r2SCAN-D4/SMD//B3LYP-D4 gives the aqueous cleavage of the Si-N bond of Si(CH2SiH3)(OH)2-NHSiH3 (a cluster model of SiCN) by water (3 further explicit waters, in pure water, direct path with no adduct) (remark: this method missed its lab check) a Gibbs energy of the reactant complex relative to the separated reactants (25 °C) of 6.9 kJ/mol, a Gibbs energy of the transition state relative to the separated reactants (Si-O forms, Si-N breaks and 3 H transfers, 25 °C) of 85.9 kJ/mol and a Gibbs energy of the product complex relative to the separated reactants (25 °C) of -27.6 kJ/mol.
ωB97M-V/SMD//B3LYP-D4 predicts that the aqueous cleavage of the Si-N bond of Si(OH)3-N(CH3)2 (a cluster model of SiCN) by acid hydrolysis with H3O⁺ (3 further explicit waters, etchant at 1 mol/L, associative path) (remark: this method missed its lab check) has a Gibbs energy of the reactant complex relative to the separated reactants (25 °C) of -26.3 kJ/mol, a Gibbs energy of the first transition state relative to the separated reactants (Si-O forms, 25 °C) of -16.3 kJ/mol, a Gibbs energy of the intermediate relative to the separated reactants (adduct, 25 °C) of -22.7 kJ/mol, a Gibbs energy of the second transition state relative to the separated reactants (Si-N breaks and 4 H transfers, 25 °C) of 4.4 kJ/mol and a Gibbs energy of the product complex relative to the separated reactants (25 °C) of -96.0 kJ/mol.
LC-ωPBE-D3(BJ)/SMD//B3LYP-D4 predicts that the aqueous cleavage of the In-O bond of In(OH)2(H2O)-OIn(OH)2(H2O) (a cluster model of In2O3) by F⁻ (3 further explicit waters, etchant at 1 mol/L, a path on which the metal first binds the new group) (remark: this method missed its lab check; includes the metal's uptake of water; the metal may hold too few waters; forms with a further bridge, which can be much lower, were left out) has a Gibbs energy of the reactant complex relative to the separated reactants (25 °C) of -9.5 kJ/mol, a Gibbs energy of the first transition state relative to the separated reactants (In-F forms, 25 °C) of 16.7 kJ/mol, a Gibbs energy of the intermediate relative to the separated reactants (with the bond whole and a new group other than water on the metal, 25 °C) of -24.2 kJ/mol, a Gibbs energy of the second transition state relative to the separated reactants (In-O breaks, 25 °C) of 5.5 kJ/mol and a Gibbs energy of the product complex relative to the separated reactants (25 °C) of -7.1 kJ/mol.
PBE0-D3(BJ)/SMD//B3LYP-D4 predicts that the aqueous cleavage of the Si-N bond of Si(NHSiH3)2(OH)-NHSiH3 (a cluster model of silicon nitride) by NH2OH (by its O) (3 further explicit waters, etchant at 1 mol/L, associative path) (remark: this method missed its lab check) has a Gibbs energy of the reactant complex relative to the separated reactants (25 °C) of 12.3 kJ/mol, a Gibbs energy of the first transition state relative to the separated reactants (Si-O forms, 25 °C) of 56.9 kJ/mol, a Gibbs energy of the first intermediate relative to the separated reactants (adduct, 25 °C) of 53.3 kJ/mol, a Gibbs energy of the second transition state relative to the separated reactants (H transfer, 25 °C) of 58.2 kJ/mol, a Gibbs energy of the second intermediate relative to the separated reactants (adduct, 25 °C) of 34.9 kJ/mol and a Gibbs energy of the third intermediate relative to the separated reactants (adduct, 25 °C) of 35.0 kJ/mol.
LC-ωPBE-D3(BJ)/SMD//B3LYP-D4 gives the aqueous cleavage of the Ge-O bond of Ge(OH)3-OGe(OH)3 (a cluster model of GeO2) by two HF (3 further explicit waters, etchant at 1 mol/L, its parts already together, associative path) (remark: this method missed its lab check) a Gibbs energy of the reactant complex relative to the separated reactants (25 °C) of 21.5 kJ/mol, a Gibbs energy of the first transition state relative to the separated reactants (Ge-F forms and 2 H transfers, 25 °C) of 39.8 kJ/mol, a Gibbs energy of the first intermediate relative to the separated reactants (adduct, 25 °C) of 20.0 kJ/mol, a Gibbs energy of the second intermediate relative to the separated reactants (adduct, 25 °C) of 19.4 kJ/mol, a Gibbs energy of the third transition state relative to the separated reactants (Ge-O breaks, 25 °C) of 31.0 kJ/mol and a Gibbs energy of the product complex relative to the separated reactants (25 °C) of 6.4 kJ/mol.
ωB97M-V/C-PCM//B3LYP-D4 gives H₃PO₄-promoted Si–N bond cleavage by H2O in aqueous solution at a Si(OH)-NH corner of the silicon nitride model cage Si₄(NH)₆ (H on the other corners) (extra explicit waters: 3, etchant: 1 M, mechanism: associative) (remark: this method missed its lab check) a Gibbs energy of the reactant complex relative to the separated reactants (25 °C) of -4.5 kJ/mol, a Gibbs energy of the first transition state relative to the separated reactants (Si-O forms, 25 °C) of 25.7 kJ/mol, a Gibbs energy of the first intermediate relative to the separated reactants (adduct, 25 °C) of -26.1 kJ/mol, a Gibbs energy of the second transition state relative to the separated reactants (H transfer, 25 °C) of -1.8 kJ/mol, a Gibbs energy of the second intermediate relative to the separated reactants (adduct, 25 °C) of -34.9 kJ/mol and a Gibbs energy of the third transition state relative to the separated reactants (Si-O forms, 25 °C) of 17.7 kJ/mol.
ωB97M-V/SMD//B3LYP-D4 predicts that aqueous-phase scission of the gallium–nitrogen bond in Ga(OH)₂(H₂O)-NHGa(OH)₂(H₂O) (a molecular model for GaN) by HCl (reactants plus 3 explicit H2O, preformed etchant complex conc. 1 M, incoming group attaches to the metal first) (remark: this method missed its lab check; includes the metal's uptake of water; the metal may hold too few waters; forms with a further bridge, which can be much lower, were left out) has a Gibbs energy of the reactant complex relative to the separated reactants (25 °C) of -22.5 kJ/mol, a Gibbs energy of the intermediate relative to the separated reactants (with the bond whole and a new group other than water on the metal, 25 °C) of -53.0 kJ/mol, a Gibbs energy of the second transition state relative to the separated reactants (Ga-N breaks, 25 °C) of 1.3 kJ/mol and a Gibbs energy of the product complex relative to the separated reactants (25 °C) of -62.8 kJ/mol.
PBE0-D3(BJ)/SMD//B3LYP-D4 gives aqueous Ge-Si scission with OH⁻ as the etching species (GeH(SiH₃)(OH)-SiH₃ cluster for SiGe) (extra explicit waters: 3, etchant: 1 M, mechanism: associative) (remark: this method missed its lab check) a Gibbs energy of the reactant complex relative to the separated reactants (25 °C) of 7.6 kJ/mol, a Gibbs energy of the first transition state relative to the separated reactants (Ge-O forms and H transfer, 25 °C) of 38.8 kJ/mol, a Gibbs energy of the first intermediate relative to the separated reactants (adduct, 25 °C) of 37.0 kJ/mol, a Gibbs energy of the second transition state relative to the separated reactants (Ge-Si breaks, 25 °C) of 84.0 kJ/mol, a Gibbs energy of the second intermediate relative to the separated reactants (with the bond broken and a new group on the center, 25 °C) of 77.9 kJ/mol and a Gibbs energy of the third transition state relative to the separated reactants (H transfer, 25 °C) of 83.5 kJ/mol.
ωB97M-V/C-PCM//B3LYP-D4 predicts that silicon–hydrogen bond hydrolysis by liquid water for silicon modeled as a SiH(SiH₃)₂-H cluster (1 further explicit water, in pure water, direct path with no adduct) (remark: this method missed its lab check) has a Gibbs energy of the reactant complex relative to the separated reactants (25 °C) of 26.2 kJ/mol, a Gibbs energy of the transition state relative to the separated reactants (Si-O forms, Si-H breaks and 2 H transfers, 25 °C) of 166.7 kJ/mol and a Gibbs energy of the product complex relative to the separated reactants (25 °C) of -26.0 kJ/mol.
r2SCAN-D4/SMD//B3LYP-D4 predicts that H₃O⁺-promoted acid hydrolysis of the Si-Br bond of the halogen-etched Si model cluster Si(SiH₃)₃-Br in water (extra explicit waters: 3, etchant: 1 M, mechanism: associative) (remark: this method missed its lab check; a structure keeps a stray imaginary mode; probably too high, as the hydronium must stay beside the bond) has a Gibbs energy of the reactant complex relative to the separated reactants (25 °C) of 34.1 kJ/mol.
LC-ωPBE-D3(BJ)/SMD//B3LYP-D4 predicts that the aqueous cleavage of the Ti-N bond of Ti(OH)3-NHTi(OH)3 (a cluster model of the oxidised surface of a nitride of Ti) by H2O2 (keeping its O-O bond) (3 further explicit waters, etchant at 1 mol/L, a path on which the metal first binds the new group) (remark: this method missed its lab check; includes the metal's uptake of water; the metal may hold too few waters; forms with a further bridge, which can be much lower, were left out) has a Gibbs energy of the reactant complex relative to the separated reactants (25 °C) of -7.1 kJ/mol, a Gibbs energy of the first transition state relative to the separated reactants (Ti-O forms, 25 °C) of 4.2 kJ/mol, a Gibbs energy of the first intermediate relative to the separated reactants (with the bond whole and a new group other than water on the metal, 25 °C) of -7.5 kJ/mol, a Gibbs energy of the second transition state relative to the separated reactants (H transfer, 25 °C) of 10.3 kJ/mol, a Gibbs energy of the second intermediate relative to the separated reactants (with the bond whole and a new group other than water on the metal, 25 °C) of -8.4 kJ/mol and a Gibbs energy of the third intermediate relative to the separated reactants (with the bond whole and a new group other than water on the metal, 25 °C) of -56.5 kJ/mol.
ωB97M-V/C-PCM//B3LYP-D4 gives the aqueous reaction of HF with Si(NH₂)₃–NH₂ (a molecular model of silicon nitride) to cleave the Si–N linkage (extra explicit waters: 3, etchant: 1 M, mechanism: associative) (remark: this method missed its lab check) a Gibbs energy of the reactant complex relative to the separated reactants (25 °C) of 13.2 kJ/mol, a Gibbs energy of the first transition state relative to the separated reactants (Si-F forms, 25 °C) of 18.0 kJ/mol, a Gibbs energy of the intermediate relative to the separated reactants (adduct, 25 °C) of -35.7 kJ/mol, a Gibbs energy of the second transition state relative to the separated reactants (Si-N breaks, 25 °C) of -22.2 kJ/mol and a Gibbs energy of the product complex relative to the separated reactants (25 °C) of -93.0 kJ/mol.
ωB97M-V/C-PCM//B3LYP-D4 gives the aqueous cleavage of the B-N bond of B(OH)2-NHB(NH2)2 (a cluster model of boron nitride) by OH⁻ (extra explicit waters: 3, etchant: 1 M, mechanism: associative) (remark: this method missed its lab check) a Gibbs energy of the reactant complex relative to the separated reactants (25 °C) of 5.0 kJ/mol, a Gibbs energy of the first transition state relative to the separated reactants (B-O forms and H transfer, 25 °C) of 61.2 kJ/mol, a Gibbs energy of the first intermediate relative to the separated reactants (adduct, 25 °C) of 25.3 kJ/mol, a Gibbs energy of the second transition state relative to the separated reactants (H transfer, 25 °C) of 45.9 kJ/mol, a Gibbs energy of the second intermediate relative to the separated reactants (adduct, 25 °C) of 35.7 kJ/mol and a Gibbs energy of the third transition state relative to the separated reactants (B-N breaks, 25 °C) of 38.2 kJ/mol.
r2SCAN-D4/SMD//B3LYP-D4 gives the aqueous cleavage of the P-O bond of [PH(O)2-OPH(O)2]²⁻ by water (3 further explicit waters, in pure water, associative path) (remark: this method missed its lab check; continuum solvation is poor at so high a charge) a Gibbs energy of the reactant complex relative to the separated reactants (25 °C) of -9.2 kJ/mol, a Gibbs energy of the first transition state relative to the separated reactants (P-O forms and 2 H transfers, 25 °C) of 115.0 kJ/mol, a Gibbs energy of the intermediate relative to the separated reactants (adduct, 25 °C) of 92.8 kJ/mol and a Gibbs energy of the product complex relative to the separated reactants (25 °C) of -36.7 kJ/mol.
ωB97M-V/C-PCM//B3LYP-D4 gives aqueous V-O scission with HF₂⁻ as the etching species (VO(OH)₂-OVO(OH)₂ cluster for V₂O₅) (plus 3 explicit H2O, etchant conc. 1 M, route beginning with attachment of the incoming group to the metal) (remark: this method missed its lab check; includes the metal's uptake of water; the metal may hold too few waters; forms with a further bridge, which can be much lower, were left out) a Gibbs energy of the reactant complex relative to the separated reactants (25 °C) of 17.7 kJ/mol, a Gibbs energy of the first transition state relative to the separated reactants (V-F forms and H transfer, 25 °C) of 52.1 kJ/mol, a Gibbs energy of the first intermediate relative to the separated reactants (with the bond whole and a new group other than water on the metal, 25 °C) of -2.0 kJ/mol, a Gibbs energy of the second transition state relative to the separated reactants (V-F forms and H transfer, 25 °C) of 16.1 kJ/mol, a Gibbs energy of the second intermediate relative to the separated reactants (with the bond whole and a new group other than water on the metal, 25 °C) of 15.1 kJ/mol and a Gibbs energy of the third transition state relative to the separated reactants (V-O breaks, 25 °C) of 19.4 kJ/mol.
ωB97M-V/SMD//B3LYP-D4 gives the aqueous reaction between the OH⁻ anion and SiH₃-Br that breaks the Si–Br bond (direct mechanism with no adduct intermediate, 3 additional explicit waters, etchant concentration 1 mol/L) (remark: this method missed its lab check) a Gibbs energy of the reactant complex relative to the separated reactants (25 °C) of 29.8 kJ/mol and a Gibbs energy of the product complex relative to the separated reactants (25 °C) of -109.5 kJ/mol.
r2SCAN-D4/SMD//B3LYP-D4 predicts that the P–O cleavage reaction of PH(O)(OCH₂CH₃)-OCH₂CH₃ with OH⁻ (solvent: water) (extra explicit waters: 3, etchant: 1 M, mechanism: associative) (remark: this method missed its lab check) has a Gibbs energy of the reactant complex relative to the separated reactants (25 °C) of 26.9 kJ/mol, a Gibbs energy of the first transition state relative to the separated reactants (P-O forms, 25 °C) of 64.5 kJ/mol, a Gibbs energy of the intermediate relative to the separated reactants (adduct, 25 °C) of 39.9 kJ/mol, a Gibbs energy of the second transition state relative to the separated reactants (P-O breaks and 2 H transfers, 25 °C) of 45.8 kJ/mol and a Gibbs energy of the product complex relative to the separated reactants (25 °C) of -68.9 kJ/mol.
r2SCAN-D4/SMD//B3LYP-D4 gives the aqueous cleavage of the Si-N bond of Si(SiH3)2(NH2)-NHSiH3 (a cluster model of silicon-rich nitride) by acid hydrolysis with H3O⁺ (3 further explicit waters, etchant at 1 mol/L, associative path) (remark: this method missed its lab check) a Gibbs energy of the reactant complex relative to the separated reactants (25 °C) of -6.4 kJ/mol, a Gibbs energy of the first transition state relative to the separated reactants (Si-O forms and H transfer, 25 °C) of 4.9 kJ/mol, a Gibbs energy of the first intermediate relative to the separated reactants (adduct, 25 °C) of 4.9 kJ/mol, a Gibbs energy of the second transition state relative to the separated reactants (2 H transfers, 25 °C) of 12.6 kJ/mol, a Gibbs energy of the second intermediate relative to the separated reactants (adduct, 25 °C) of -29.1 kJ/mol and a Gibbs energy of the product complex relative to the separated reactants (25 °C) of -30.2 kJ/mol.
LC-ωPBE-D3(BJ)/SMD//B3LYP-D4 gives the aqueous cleavage of the Si-Si bond of Si(AsH2)(SiH3)(OH)-SiH3 (a cluster model of silicon with arsenic) by F⁻ (3 further explicit waters, etchant at 1 mol/L, associative path) (remark: this method missed its lab check) a Gibbs energy of the reactant complex relative to the separated reactants (25 °C) of 24.5 kJ/mol, a Gibbs energy of the first transition state relative to the separated reactants (Si-F forms, 25 °C) of 48.8 kJ/mol, a Gibbs energy of the intermediate relative to the separated reactants (adduct, 25 °C) of 37.3 kJ/mol, a Gibbs energy of the second transition state relative to the separated reactants (Si-Si breaks and H transfer, 25 °C) of 91.6 kJ/mol and a Gibbs energy of the product complex relative to the separated reactants (25 °C) of -41.8 kJ/mol.
r2SCAN-D4/SMD//B3LYP-D4 predicts that neutral Y–O bond hydrolysis in Y(OH)₂(H₂O)–OY(OH)₂(H₂O) (Y₂O₃ cluster model) in water (model with 3 extra explicit waters, bond hydrolysis in pure water) (remark: this method missed its lab check; includes the metal's uptake of water; the metal may hold too few waters; forms with a further bridge, which can be much lower, were left out) has a Gibbs energy of the reactant complex relative to the separated reactants (25 °C) of -50.0 kJ/mol and a Gibbs energy of the product complex relative to the separated reactants (25 °C) of -16.8 kJ/mol.
r2SCAN-D4/SMD//B3LYP-D4 gives the aqueous cleavage of the Si-H bond of Si(NH2)3-H (a cluster model of hydrogen-rich nitride or polysilazane) by water (neat H₂O, associative path, 3 added explicit H₂O) (remark: this method missed its lab check) a Gibbs energy of the reactant complex relative to the separated reactants (25 °C) of 7.2 kJ/mol, a Gibbs energy of the first transition state relative to the separated reactants (Si-O forms and H transfer, 25 °C) of 59.7 kJ/mol, a Gibbs energy of the first intermediate relative to the separated reactants (adduct, 25 °C) of -21.1 kJ/mol, a Gibbs energy of the second transition state relative to the separated reactants (Si-O forms and 2 H transfers, 25 °C) of 47.1 kJ/mol, a Gibbs energy of the second intermediate relative to the separated reactants (adduct, 25 °C) of -29.1 kJ/mol and a Gibbs energy of the third transition state relative to the separated reactants (Si-H breaks, 25 °C) of 37.0 kJ/mol.
ωB97M-V/C-PCM//B3LYP-D4 predicts that the aqueous cleavage of the Si-Si bond of SiF2-Si on an edge of a ten-atom cage cut from silicon and capped with H, as on a (100) face (a cluster model of silicon) by HF2⁻ (3 further explicit waters, etchant at 1 mol/L, associative path) (remark: this method missed its lab check) has a Gibbs energy of the reactant complex relative to the separated reactants (25 °C) of 27.7 kJ/mol, a Gibbs energy of the first transition state relative to the separated reactants (Si-F forms, 25 °C) of 29.7 kJ/mol, a Gibbs energy of the first intermediate relative to the separated reactants (adduct, 25 °C) of -2.0 kJ/mol, a Gibbs energy of the second intermediate relative to the separated reactants (with the bond broken and a new group on the center, 25 °C) of 35.0 kJ/mol, a Gibbs energy of the third transition state relative to the separated reactants (H transfer, 25 °C) of 40.0 kJ/mol and a Gibbs energy of the product complex relative to the separated reactants (25 °C) of -115.6 kJ/mol.
LC-ωPBE-D3(BJ)/SMD//B3LYP-D4 predicts that aqueous-phase scission of the gallium–nitrogen bond in Ga(OH)₂(H₂O)-NHGa(OH)₂(H₂O) (a molecular model for GaN) by H₃PO₄ (plus 3 explicit H2O, etchant conc. 1 M, route beginning with attachment of the incoming group to the metal) (remark: this method missed its lab check; includes the metal's uptake of water; the metal may hold too few waters; forms with a further bridge, which can be much lower, were left out) has a Gibbs energy of the reactant complex relative to the separated reactants (25 °C) of -22.5 kJ/mol, a Gibbs energy of the intermediate relative to the separated reactants (with the bond whole and a new group other than water on the metal, 25 °C) of -51.6 kJ/mol, a Gibbs energy of the second transition state relative to the separated reactants (Ga-N breaks and H transfer, 25 °C) of 18.1 kJ/mol and a Gibbs energy of the product complex relative to the separated reactants (25 °C) of -55.8 kJ/mol.
PBE0-D3(BJ)/SMD//B3LYP-D4 predicts that the aqueous cleavage of the Ge-O bond of Ge(OH)3-OSiH3 (a cluster model of SiGe's oxide) by H2PO4⁻ (3 further explicit waters, etchant at 1 mol/L, associative path) (remark: this method missed its lab check) has a Gibbs energy of the reactant complex relative to the separated reactants (25 °C) of 0.8 kJ/mol, a Gibbs energy of the first transition state relative to the separated reactants (Ge-O forms, 25 °C) of 23.0 kJ/mol, a Gibbs energy of the intermediate relative to the separated reactants (adduct, 25 °C) of 10.6 kJ/mol, a Gibbs energy of the second transition state relative to the separated reactants (Ge-O breaks and H transfer, 25 °C) of 30.1 kJ/mol and a Gibbs energy of the product complex relative to the separated reactants (25 °C) of 5.8 kJ/mol.
PBE0-D3(BJ)/SMD//B3LYP-D4 gives aqueous B-O scission with HF₂⁻ as the etching species (B(OH)₂-OB(OH)₂ cluster for B₂O₃) (extra explicit waters: 3, etchant: 1 M, mechanism: associative) (remark: this method missed its lab check) a Gibbs energy of the reactant complex relative to the separated reactants (25 °C) of 8.0 kJ/mol, a Gibbs energy of the first transition state relative to the separated reactants (B-F forms and H transfer, 25 °C) of 49.8 kJ/mol, a Gibbs energy of the intermediate relative to the separated reactants (adduct, 25 °C) of 13.0 kJ/mol, a Gibbs energy of the second transition state relative to the separated reactants (B-O breaks and H transfer, 25 °C) of 43.6 kJ/mol and a Gibbs energy of the product complex relative to the separated reactants (25 °C) of -5.7 kJ/mol.
LC-ωPBE-D3(BJ)/SMD//B3LYP-D4 gives the aqueous cleavage of the Sn-O bond of Sn(OH)3-OSn(OH)2CH3 (a cluster model of a tin-oxo resist) by acid hydrolysis with H3O⁺ (hydrolysis reaction, 3 additional explicit waters, etchant concentration 1 mol/L) (remark: this method missed its lab check; includes the metal's uptake of water; the metal may hold too few waters; forms with a further bridge, which can be much lower, were left out) a Gibbs energy of the reactant complex relative to the separated reactants (25 °C) of -50.4 kJ/mol, a Gibbs energy of the transition state relative to the separated reactants (Sn-O breaks, 25 °C) of 7.7 kJ/mol and a Gibbs energy of the product complex relative to the separated reactants (25 °C) of -34.4 kJ/mol.
LC-ωPBE-D3(BJ)/SMD//B3LYP-D4 gives Si–O bond hydrolysis of the low-k SiCOH model cluster Si(CH₃)₃-OSiH₃ in liquid water (direct mechanism in pure water, no adduct, 3 extra explicit H2O) (remark: this method missed its lab check) a Gibbs energy of the reactant complex relative to the separated reactants (25 °C) of 22.0 kJ/mol, a Gibbs energy of the transition state relative to the separated reactants (Si-O forms, Si-O breaks and 4 H transfers, 25 °C) of 151.3 kJ/mol and a Gibbs energy of the product complex relative to the separated reactants (25 °C) of 31.2 kJ/mol.
r2SCAN-D4/SMD//B3LYP-D4 gives the aqueous oxidation of the Si-Si bond of SiF-Si across the dimer of a nine-atom cage cut from Si(100) and capped with H (a cluster model of silicon) by H2O2 (stepwise oxidation mechanism, 3 additional explicit waters, etchant concentration 1 mol/L) (remark: this method missed its lab check) a Gibbs energy of the reactant complex relative to the separated reactants (25 °C) of 29.4 kJ/mol, a Gibbs energy of the intermediate relative to the separated reactants (adduct, 25 °C) of 47.8 kJ/mol, a Gibbs energy of the second transition state relative to the separated reactants (Si-O forms, Si-Si breaks, O-O breaks and 2 H transfers, 25 °C) of 40.6 kJ/mol and a Gibbs energy of the product complex relative to the separated reactants (25 °C) of -479.3 kJ/mol.
ωB97M-V/C-PCM//B3LYP-D4 predicts that aqueous Si–N bond cleavage in SiF₃-N(SiH₃)₂ (Si3N4 cluster model) by H2O with the assistance of HF (extra explicit waters: 3, etchant: 1 M, mechanism: associative) (remark: this method missed its lab check) has a Gibbs energy of the reactant complex relative to the separated reactants (25 °C) of 38.6 kJ/mol, a Gibbs energy of the first transition state relative to the separated reactants (Si-F forms and H transfer, 25 °C) of 40.0 kJ/mol, a Gibbs energy of the first intermediate relative to the separated reactants (adduct, 25 °C) of 6.7 kJ/mol, a Gibbs energy of the second transition state relative to the separated reactants (H transfer, 25 °C) of 32.0 kJ/mol, a Gibbs energy of the second intermediate relative to the separated reactants (adduct, 25 °C) of 13.5 kJ/mol and a Gibbs energy of the third transition state relative to the separated reactants (Si-O forms, 25 °C) of 19.0 kJ/mol.
PBE0-D3(BJ)/SMD//B3LYP-D4 predicts that the aqueous cleavage of the Si-N bond of Si(NH2)3-NHSi(NH2)3 (a cluster model of silicon nitride) by water (3 further explicit waters, in pure water, associative path) (remark: this method missed its lab check) has a Gibbs energy of the reactant complex relative to the separated reactants (25 °C) of -7.7 kJ/mol, a Gibbs energy of the first transition state relative to the separated reactants (Si-O forms, 25 °C) of 64.1 kJ/mol, a Gibbs energy of the first intermediate relative to the separated reactants (adduct, 25 °C) of -14.5 kJ/mol, a Gibbs energy of the second transition state relative to the separated reactants (2 H transfers, 25 °C) of 20.4 kJ/mol, a Gibbs energy of the second intermediate relative to the separated reactants (adduct, 25 °C) of 2.5 kJ/mol and a Gibbs energy of the third transition state relative to the separated reactants (Si-N breaks, 25 °C) of 20.4 kJ/mol.
r2SCAN-D4/SMD//B3LYP-D4 gives the aqueous oxidation of the Si-H bond of Si(SiH3)3-H (a cluster model of silicon) by H2O2 with H3O⁺ (3 further explicit waters, etchant at 1 mol/L, its parts already together, one-step oxidation) (remark: this method missed its lab check) a Gibbs energy of the reactant complex relative to the separated reactants (25 °C) of 25.9 kJ/mol, a Gibbs energy of the transition state relative to the separated reactants (Si-O forms, H-O forms, Si-H breaks, O-O breaks and 2 H transfers, 25 °C) of 83.7 kJ/mol and a Gibbs energy of the product complex relative to the separated reactants (25 °C) of -383.7 kJ/mol.
ωB97M-V/SMD//B3LYP-D4 predicts that HF₂⁻-induced Si–N scission of Si(OSiH₃)₃-NHSiH₃ (SiON cluster model) in water (extra explicit waters: 3, etchant: 1 M, mechanism: associative) (remark: this method missed its lab check) has a Gibbs energy of the reactant complex relative to the separated reactants (25 °C) of 29.8 kJ/mol, a Gibbs energy of the first transition state relative to the separated reactants (Si-F forms, 25 °C) of 45.3 kJ/mol, a Gibbs energy of the first intermediate relative to the separated reactants (adduct, 25 °C) of 29.5 kJ/mol, a Gibbs energy of the second transition state relative to the separated reactants (H transfer, 25 °C) of 39.8 kJ/mol, a Gibbs energy of the second intermediate relative to the separated reactants (adduct, 25 °C) of 8.7 kJ/mol and a Gibbs energy of the third transition state relative to the separated reactants (Si-N breaks, 25 °C) of 22.7 kJ/mol.